Computed values

At the RPBE ΔSCF on r2SCAN+rVV10 geometries level, a surface Ir atom (bonded to 9 Ir, and to Ti of the adsorbate; 0.1 Å above the adsorbate-free surface's top heavy atom; one of 2 alike) beside the adsorbed product of the step Ti(NMe2)3* → Ti(NMe2)2* + NMe2* (earlier: Ti(NMe2)4 dissociates at its bond to NMe2) on bare Ir(111) (coverage 0.98 per nm²) (remark: its lab check passed, but had no case like this; the product may have lower forms) shows a core-level Ir 4f7/2 binding energy (from the Fermi level, calibrated to one measured line) of 60.34 eV and a core-level Ir 4f7/2 binding-energy shift (relative to the substrate's own line) of -0.47 eV.